First-principles data

crystal  symmetry  functional  bulk modulus B_0 [GPa]
PtAuIn₄  #166  SevenNet-l3i5 (machine-learned potential)  70